Computed values

Within HSE06@PBE, zincblende SiGe(110) surface (3.9 Å slab, dangling bonds saturated with H) is found to have a conduction band minimum below the vacuum level of 2.50 eV.

Neutral Al_Ga in a sheet of indium gallium aluminum telluride InGa2Al3Te6 (supercell size: 36 atoms) was studied in GGA-PBE (remark: doubtful), where its conduction band minimum below the vacuum level equals 3.38 eV.

A (10-10)-cut slab of indium gallium aluminum arsenide InGaAlAs3 (thickness: approx. 7 Å, indexing: ordered cell, substitution: Sb for outermost As) was studied in GGA-PBEsol, where its conduction band minimum below the vacuum level equals 3.91 eV.

GeSi2C2Sn(010) surface (Cm, #8) (film 3.4 angstroms in thickness) was studied in GGA-PBE, where its conduction band minimum below the vacuum level equals 3.62 eV.

Within PBE+D3(BJ), the (110) surface of stishovite (SiO2) (film 5.9 angstroms in thickness) is found to have a conduction band minimum below the vacuum level of 3.79 eV. Measurements on SiO2 (amorphous) find an electron affinity of 0.9 eV (298 K).

A (100)-cut slab of Ga2PAs (~8 Å slab cut parallel to the {11-20} planes of the hexagonal parent structure) was studied in HSE06@PBE, where its conduction band minimum below the vacuum level equals 3.53 eV.

rutile TiO2(101) surface (P42/mnm, #136) (film 7.4 angstroms in thickness) was studied in DFT-LDA, where its conduction band minimum below the vacuum level equals 4.96 eV. In the lab, TiO2 (rutile, P42/mnm) shows an electron affinity of 4 eV (single crystal, vacuum-reduced n-type, derived using Au work function 4.9 eV, Au Schottky barrier height).

4H-SiC(10-10) surface (P63mc, #186) (5.3 Å slab, dangling bonds saturated with H) was studied in GGA-PBEsol, where its conduction band minimum below the vacuum level equals 2.05 eV.

Within rev-vdW-DF2, a sheet of NbS2Br2 (P-1) (2 layers) is found to have a conduction band minimum below the vacuum level of 4.22 eV.

A sheet of 3R-MoS2 (R3m) (1 layer) was studied in HSE06@PBE, where its conduction band minimum below the vacuum level equals 3.73 eV. When MoS2 (P63/mmc) is measured, the electron affinity is 4 eV.

Within DFT-LDA, a (100)-cut slab of gallium oxide Ga2O3 (~12 Å thick) is found to have a conduction band minimum below the vacuum level of 4.93 eV.

Within DFT-LDA, CsSbF6(11-20) surface (R-3, #148) (film 7.6 angstroms in thickness) is found to have a conduction band minimum below the vacuum level of 4.55 eV.

Within DFT-LDA, a 2D sheet of rhombohedral Sb2Se3 (1-layer slab) is found to have a conduction band minimum below the vacuum level of 5.13 eV. Experiment gives Sb2Se3 (Pnma) an electron affinity of 4.15 eV.

The (100) surface of Ba2Mn2OSe2F2 (I4/mmm) (4.2 Å film) was studied in revTPSS, where its conduction band minimum below the vacuum level equals 3.30 eV.

A sheet of HfSSe (P-3m1) (4 layers) was studied in DFT-LDA, where its conduction band minimum below the vacuum level equals 5.43 eV.

The (11-20) surface of strontium copper antimonide SrCuSb (P63/mmc, #194) (film 8.9 angstroms in thickness) was studied in GGA-PBEsol, where its conduction band minimum below the vacuum level equals 2.90 eV.

Within GGA-PBE, Pb3C2Ge(11-20) surface (P3m1, #156) (film 4.0 angstroms in thickness) is found to have a conduction band minimum below the vacuum level of 4.13 eV.

Within GGA-PBEsol, a (110)-cut slab of lithium zinc nitride LiZnN (thickness ~10 Å, In replacing the outermost Li atoms) is found to have a conduction band minimum below the vacuum level of 3.02 eV.

A 2D sheet of In2SeS (P63mc, #186) (1-layer slab) was studied in r2SCAN+D3(BJ) (remark: doubtful), where its conduction band minimum below the vacuum level equals 4.40 eV.

Within LAK, β-NaFeO2-type MgSiN2(010) surface (film 16.2 angstroms in thickness) is found to have a conduction band minimum below the vacuum level of 2.11 eV.

The (11-20) surface of MgPbO3 (R3c) (8.1 Å film) was studied in HSE, where its conduction band minimum below the vacuum level equals 5.82 eV.

The (001) surface of SnC (Pnnm) (3.5 Å film) was studied in GGA-PBEsol, where its conduction band minimum below the vacuum level equals 4.14 eV.

Within rev-vdW-DF2, Ag2HgSiTe4(100) surface (I-42m, #121) (film 15.7 angstroms in thickness) is found to have a conduction band minimum below the vacuum level of 4.70 eV.

Within HSE, the (11-20) surface of aluminum hydride AlH3 (R-3c, #167) (film 8.8 angstroms in thickness) is found to have a conduction band minimum below the vacuum level of 3.97 eV.

Within HSE, a sheet of GaN is found to have a conduction band minimum below the vacuum level of 2.60 eV.

Within PBE+U, 2-MnP4(001) surface (film 9.8 angstroms in thickness) (remark: doubtful) is found to have a conduction band minimum below the vacuum level of 4.55 eV.

A 2D sheet of HfNBr (Pmmn, #59) (thickness of 3 layers) was studied in PBE+D3(BJ), where its conduction band minimum below the vacuum level equals 3.98 eV.

The (010) surface of lead zirconium sulfide PbZrS3 (Pnma, #62) (film 5.6 angstroms in thickness) was studied in GGA-PBEsol, where its conduction band minimum below the vacuum level equals 3.92 eV.

The (110) surface of RbAuO (I4/mmm) (20.9 Å film) was studied in DFT-LDA, where its conduction band minimum below the vacuum level equals 1.91 eV.

Within HSE06@PBE, In2AlPAs2(010) surface (Imm2, #44) (film 6.2 angstroms in thickness) is found to have a conduction band minimum below the vacuum level of 4.24 eV.

BaSeS3(001) surface (P21/m, #11) (film 6.8 angstroms in thickness) was studied in RPBE, where its conduction band minimum below the vacuum level equals 3.48 eV.

A sheet of W2S3Se (Pmc21) (2 layers) was studied in PBE+D3(BJ) (remark: doubtful), where its conduction band minimum below the vacuum level equals 4.34 eV.